Formula, Symmetry, Method, Result
orthorhombic RbCrF5, "Pmc21, #26", r²SCAN+U, 4p-projected electron count per Rb site in the occupied bands 6.0; occupied Rb 4p band centre relative to the VBM -7.66 eV; 3d-projected electron count per Cr site in the occupied bands 3.7; occupied Cr 3d band centre relative to the VBM -3.37 eV; 2p-projected electron count per F site in the occupied bands 5.5; occupied F 2p band centre relative to the VBM -3.15 eV
monoclinic C8H10K2O10, "P21/c, #14", r²SCAN+rVV10, 2p-projected electron count per O site in the occupied bands 4.8; occupied O 2p band centre relative to the VBM -3.03 eV
orthorhombic Li9Ge4, "Cmcm, #63", DFT (r2SCAN), "4s-projected electron count per Ge site in the occupied bands 1.5; germanium 4s band centre (filled states only, Fermi level at zero) -8.34 eV; 4p-projected electron count per Ge site in the occupied bands 3.7; germanium 4p band centre (filled states only, Fermi level at zero) -2.21 eV"
orthorhombic Sr4Ti4O11, "Pmm2, #25", r²SCAN+U, "3d-projected electron count per Ti site in the occupied bands 2.1; titanium 3d band centre (filled states only, Fermi level at zero) -5.57 eV; 2p-projected electron count per O site in the occupied bands 5.1; oxygen 2p band centre (filled states only, Fermi level at zero) -5.28 eV"
orthorhombic Mg6RhIr, "Pmm2, #25", DFT (r2SCAN), "4d-projected electron count per Rh site in the occupied bands 9.0; rhodium 4d band centre (filled states only, Fermi level at zero) -2.08 eV; 5d-projected electron count per Ir site in the occupied bands 8.8; iridium 5d band centre (filled states only, Fermi level at zero) -2.27 eV"
full-Heusler Ru2VGe, -, DFT (r2SCAN), "4d-projected electron count per Ru site in the occupied bands 7.5; ruthenium 4d band centre (filled states only, Fermi level at zero) -3.35 eV; 3d-projected electron count per V site in the occupied bands 3.8; vanadium 3d band centre (filled states only, Fermi level at zero) -2.59 eV; 4s-projected electron count per Ge site in the occupied bands 1.3; germanium 4s band centre (filled states only, Fermi level at zero) -10.41 eV"
SrIn7Sn4, P-1, DFT (r2SCAN), "5p-projected electron count per Sn site in the occupied bands 2.6; tin 5p band centre (filled states only, Fermi level at zero) -2.78 eV"
orthorhombic ScNbCo2Bi2, "Pmn21, #31", DFT (r2SCAN), 3d-projected electron count per Sc site in the occupied bands 2.0; occupied Sc 3d band centre relative to the VBM -1.71 eV; 4d-projected electron count per Nb site in the occupied bands 4.3; occupied Nb 4d band centre relative to the VBM -2.23 eV; 3d-projected electron count per Co site in the occupied bands 8.1; occupied Co 3d band centre relative to the VBM -1.40 eV
tetragonal Sc2Ni2Bi, "P4/mbm, #127", DFT (r2SCAN), "6p-projected electron count per Bi site in the occupied bands 3.7; bismuth 6p band centre (filled states only, Fermi level at zero) -3.78 eV"
monoclinic CoTeO4, "P2/m, #10", r²SCAN+U+rVV10, 3d-projected electron count per Co site in the occupied bands 7.2; occupied Co 3d band centre relative to the VBM -2.67 eV; 5s-projected electron count per Te site in the occupied bands 0.8; occupied Te 5s band centre relative to the VBM -10.64 eV; 5p-projected electron count per Te site in the occupied bands 1.3; occupied Te 5p band centre relative to the VBM -6.51 eV
triclinic FePd8Au3, "P-1, #2", DFT (r2SCAN), "3d-projected electron count per Fe site in the occupied bands 6.3; iron 3d band centre (filled states only, Fermi level at zero) -4.12 eV; 4d-projected electron count per Pd site in the occupied bands 9.4; palladium 4d band centre (filled states only, Fermi level at zero) -2.37 eV; 5d-projected electron count per Au site in the occupied bands 9.7; gold 5d band centre (filled states only, Fermi level at zero) -4.19 eV"
monoclinic Y2Cu2P3, "C2/m, #12", DFT (r2SCAN), "4d-projected electron count per Y site in the occupied bands 2.1; 3d-projected electron count per Cu site in the occupied bands 9.7; copper 3d band centre (filled states only, Fermi level at zero) -3.55 eV; 3p-projected electron count per P site in the occupied bands 4.0; phosphorus 3p band centre (filled states only, Fermi level at zero) -3.84 eV"
ZrTi2Ni2Pd2As4, Pm, DFT (r2SCAN), "4d-projected electron count per Pd site in the occupied bands 9.2; palladium 4d band centre (filled states only, Fermi level at zero) -3.72 eV; 4s-projected electron count per As site in the occupied bands 1.6; arsenic 4s band centre (filled states only, Fermi level at zero) -12.23 eV; 4p-projected electron count per As site in the occupied bands 3.8; arsenic 4p band centre (filled states only, Fermi level at zero) -4.34 eV"
YZnIn, P-6m2, DFT (r2SCAN), "4d-projected electron count per Y site in the occupied bands 2.3; yttrium 4d band centre (filled states only, Fermi level at zero) -1.93 eV; 3d-projected electron count per Zn site in the occupied bands 9.9; zinc 3d band centre (filled states only, Fermi level at zero) -7.46 eV; 5s-projected electron count per In site in the occupied bands 1.2; indium 5s band centre (filled states only, Fermi level at zero) -6.16 eV"
monoclinic Ra2VBr6, "P21/c, #14", r²SCAN+U+rVV10, 3d-projected electron count per V site in the occupied bands 3.7; occupied V 3d band centre relative to the VBM -0.74 eV; 4p-projected electron count per Br site in the occupied bands 5.7; occupied Br 4p band centre relative to the VBM -2.73 eV
CaMn3Ga4O12, Im-3, r²SCAN+U, "2p-projected electron count per O site in the occupied bands 5.0; oxygen 2p band centre (filled states only, Fermi level at zero) -2.43 eV"
orthorhombic Pd3Au4In, "Immm, #71", DFT (r2SCAN), "5p-projected electron count per In site in the occupied bands 2.0; indium 5p band centre (filled states only, Fermi level at zero) -4.10 eV"
tetragonal Pd7AsP2, "I4/mmm, #139", DFT (r2SCAN), "3p-projected electron count per P site in the occupied bands 3.5; phosphorus 3p band centre (filled states only, Fermi level at zero) -5.61 eV"
rhombohedral Y8ZnGe3Te4, "R-3m, #166", r²SCAN+rVV10, "4p-projected electron count per Ge site in the occupied bands 3.3; germanium 4p band centre (filled states only, Fermi level at zero) -1.58 eV; 5s-projected electron count per Te site in the occupied bands 1.6; tellurium 5s band centre (filled states only, Fermi level at zero) -12.02 eV; 5p-projected electron count per Te site in the occupied bands 4.6; tellurium 5p band centre (filled states only, Fermi level at zero) -3.67 eV"
trigonal RbSrIrCl6, "P312, #149", r²SCAN+rVV10, 4p-projected electron count per Rb site in the occupied bands 6.0; occupied Rb 4p band centre relative to the VBM -9.92 eV; 5d-projected electron count per Ir site in the occupied bands 7.4; occupied Ir 5d band centre relative to the VBM -2.04 eV; 3p-projected electron count per Cl site in the occupied bands 5.5; occupied Cl 3p band centre relative to the VBM -2.88 eV
tetragonal La5Ni2As, "I4/mcm, #140", DFT (r2SCAN), "5d-projected electron count per La site in the occupied bands 2.3; lanthanum 5d band centre (filled states only, Fermi level at zero) -1.78 eV; 4f-projected electron count per La site in the occupied bands 0.2; lanthanum 4f band centre (filled states only, Fermi level at zero) -1.48 eV; 3d-projected electron count per Ni site in the occupied bands 8.8; nickel 3d band centre (filled states only, Fermi level at zero) -2.02 eV"
tetragonal La2Pt3ZnP4, "P-4m2, #115", DFT (r2SCAN), "3d-projected electron count per Zn site in the occupied bands 9.9; zinc 3d band centre (filled states only, Fermi level at zero) -8.15 eV; 3p-projected electron count per P site in the occupied bands 3.7; phosphorus 3p band centre (filled states only, Fermi level at zero) -4.70 eV"
In3SnI5, C2/c, r²SCAN+rVV10, 5s-projected electron count per In site in the occupied bands 1.9; occupied In 5s band centre relative to the VBM -2.93 eV; 5p-projected electron count per In site in the occupied bands 1.1; 5s-projected electron count per Sn site in the occupied bands 2.0; occupied Sn 5s band centre relative to the VBM -5.64 eV; 5p-projected electron count per Sn site in the occupied bands 1.7
tetragonal Ca3ScSn12, "P4/mmm, #123", DFT (r2SCAN), "3d-projected electron count per Sc site in the occupied bands 1.9; scandium 3d band centre (filled states only, Fermi level at zero) -2.03 eV; 5s-projected electron count per Sn site in the occupied bands 1.6; tin 5s band centre (filled states only, Fermi level at zero) -6.97 eV; 5p-projected electron count per Sn site in the occupied bands 2.7; tin 5p band centre (filled states only, Fermi level at zero) -3.08 eV"
Yb2Cu(BO3)2, C2/m, DFT (r2SCAN), "5d-projected electron count per Yb site in the occupied bands 0.9; ytterbium 5d band centre (filled states only, Fermi level at zero) -6.23 eV; 4f-projected electron count per Yb site in the occupied bands 13.5; ytterbium 4f band centre (filled states only, Fermi level at zero) -0.93 eV; 3d-projected electron count per Cu site in the occupied bands 9.7; copper 3d band centre (filled states only, Fermi level at zero) -1.82 eV"
rhombohedral Tl2PbHgBr6, "R3, #146", r²SCAN+rVV10, 5d-projected electron count per Hg site in the occupied bands 10; occupied Hg 5d band centre relative to the VBM -6.00 eV; 4p-projected electron count per Br site in the occupied bands 5.4; occupied Br 4p band centre relative to the VBM -1.79 eV
Bi6SnSe10, R-3m, r²SCAN+rVV10, 4p-projected electron count per Se site in the occupied bands 4.5; occupied Se 4p band centre relative to the VBM -2.54 eV
cubic MoNi4Pd, "F-43m, #216", DFT (r2SCAN), "4d-projected electron count per Mo site in the occupied bands 5.3; molybdenum 4d band centre (filled states only, Fermi level at zero) -3.14 eV; 3d-projected electron count per Ni site in the occupied bands 8.8; nickel 3d band centre (filled states only, Fermi level at zero) -2.32 eV; 4d-projected electron count per Pd site in the occupied bands 9.2; palladium 4d band centre (filled states only, Fermi level at zero) -3.59 eV"
monoclinic Fe3Ni6Ga, "P21/m, #11", DFT (r2SCAN), "3d-projected electron count per Fe site in the occupied bands 6.6; iron 3d band centre (filled states only, Fermi level at zero) -3.22 eV; 3d-projected electron count per Ni site in the occupied bands 8.8; nickel 3d band centre (filled states only, Fermi level at zero) -2.30 eV; 4s-projected electron count per Ga site in the occupied bands 1.2; gallium 4s band centre (filled states only, Fermi level at zero) -7.63 eV"
rhombohedral Li3AgU3Se8, "R-3m, #166", DFT (r2SCAN), 4d-projected electron count per Ag site in the occupied bands 9.8; occupied Ag 4d band centre relative to the VBM -3.45 eV; 6d-projected electron count per U site in the occupied bands 2.4; 5f-projected electron count per U site in the occupied bands 2.9; occupied U 5f band centre relative to the VBM -0.89 eV; 4p-projected electron count per Se site in the occupied bands 4.6
cubic Ba2PaVO6, "Fm-3m, #225", DFT (r2SCAN), 3d-projected electron count per V site in the occupied bands 3.1; occupied V 3d band centre relative to the VBM -2.20 eV; 2p-projected electron count per O site in the occupied bands 4.9; occupied O 2p band centre relative to the VBM -4.01 eV
monoclinic TiOS, "P21/m, #11", r²SCAN+rVV10, 3d-projected electron count per Ti site in the occupied bands 2.1; occupied Ti 3d band centre relative to the VBM -3.97 eV; 2p-projected electron count per O site in the occupied bands 4.8; occupied O 2p band centre relative to the VBM -4.74 eV; 3p-projected electron count per S site in the occupied bands 4.5; occupied S 3p band centre relative to the VBM -2.43 eV